Pd₆Cu₂Ge [C2/m, no. 12], (100) surface plane, 8.0-Å-thick slab; PBEsol (remark: doubtful); density of states within about 0.2 eV of the Fermi level: 0.682 states/eV per atom
NpPd₂Si₂ [I4/mmm, no. 139], (100) surface plane, 4.0-Å-thick slab; HISS (remark: not the ground state); density of states within about 0.2 eV of the Fermi level: 0.511 states/eV per atom; spin polarisation near the Fermi level: -2.64 %; largest spin moment on one atom: 3.801 μB
Pd₂Ag₇ [P3̄1m, no. 162]; PBEsol (remark: doubtful); density of states within about 0.2 eV of the Fermi level: 0.343 states/eV per atom
ZrNiSi₂ [Cmcm, no. 63], (001) surface plane, 9.6-Å-thick slab; r2SCAN; density of states within about 0.2 eV of the Fermi level: 0.422 states/eV per atom
InAu2Sb [Pmmn], (100) surface, 6.6 Å film; LDA; density of states within about 0.2 eV of the Fermi level: 0.365 states/eV per atom
ordered MgHf₀.₅Zr₁.₅N₃ [C2/m, no. 12], (010) surface plane, 9.5-Å-thick slab; r2SCAN; density of states within about 0.2 eV of the Fermi level: 0.385 states/eV per atom
Ti₅Sb [Cmmm, no. 65], (010) surface plane, 6.5-Å-thick slab; PBEsol; density of states within about 0.2 eV of the Fermi level: 2.101 states/eV per atom
Sc3CuZn3Si2 [P-62m], (10-10) surface, 22.1 Å film; r2SCAN+D3(BJ); density of states within about 0.2 eV of the Fermi level: 0.349 states/eV per atom
PVS₄ [C2/m, no. 12], sheet, thickness 1 layer; rVV10; density of states within about 0.2 eV of the Fermi level: 0.437 states/eV per atom; spin polarisation near the Fermi level: 11.56 %; largest spin moment on one atom: 0.291 μB
ZrPtPdIn [F4̄3m, no. 216], (110) surface plane, 4.6-Å-thick slab; PBEsol; density of states within about 0.2 eV of the Fermi level: 0.873 states/eV per atom
Co₂Ni₂Cu, (10-10) film, around 8 Å in thickness, indices relative to the ordered structure's axes, outermost Ni exchanged for Ir; PBEsol; density of states within about 0.2 eV of the Fermi level: 1.037 states/eV per atom; spin polarisation near the Fermi level: -57.53 %; largest spin moment on one atom: 1.930 μB
YRhBi₂ [C2/m, no. 12]; SOGGA; density of states within about 0.2 eV of the Fermi level: 0.715 states/eV per atom
Mg₂YAs₂, (11-20) film, around 11 Å in thickness, indices relative to the ordered structure's axes, outermost Mg exchanged for Al; HISS+SOC; density of states within about 0.2 eV of the Fermi level: 0.185 states/eV per atom
Sr2Ag2In [C2/c], (100) surface, 10.2 Å film; r2SCAN; density of states within about 0.2 eV of the Fermi level: 0.575 states/eV per atom
CaSn2Bi2 [R-3m]; r2SCAN; density of states within about 0.2 eV of the Fermi level: 0.067 states/eV per atom
CaIr₂SiGe [I4mm, no. 107], (100) surface plane, 8.2-Å-thick slab; LDA; density of states within about 0.2 eV of the Fermi level: 0.403 states/eV per atom
Sc5Rh6Ga [Immm], (001) surface, 13.3 Å film; HSE06; density of states within about 0.2 eV of the Fermi level: 0.439 states/eV per atom
ordered W₀.₁Mo₀.₉ [P4/mmm, no. 123]; optPBE-vdW (remark: doubtful); density of states within about 0.2 eV of the Fermi level: 0.623 states/eV per atom
HfAu₅ [C2/m, no. 12], (010) surface plane, 7.9-Å-thick slab; LDA (remark: doubtful); density of states within about 0.2 eV of the Fermi level: 0.473 states/eV per atom
PdNi₄Cu₄ [I4/mmm, no. 139], (001) surface plane, 5.3-Å-thick slab; r2SCAN+rVV10; density of states within about 0.2 eV of the Fermi level: 0.876 states/eV per atom; spin polarisation near the Fermi level: -62.73 %; largest spin moment on one atom: 0.795 μB
Sr₂Au₂Al [Fdd2, no. 43], (100) surface plane, 10.8-Å-thick slab; HSEsol; density of states within about 0.2 eV of the Fermi level: 0.387 states/eV per atom
Co₂NiSi₃ [P3̄m1, no. 164]; OFR2; density of states within about 0.2 eV of the Fermi level: 0.447 states/eV per atom
Cr2Te2BrI [Pmm2], sheet, 1 layer; r2SCAN+D3(BJ); density of states within about 0.2 eV of the Fermi level: 0.191 states/eV per atom; spin polarisation near the Fermi level: 70.19 %; largest spin moment on one atom: 3.258 μB
ZrPd2Sb [P63/mmc], (10-10) surface, 7.7 Å film; r2SCAN; density of states within about 0.2 eV of the Fermi level: 0.474 states/eV per atom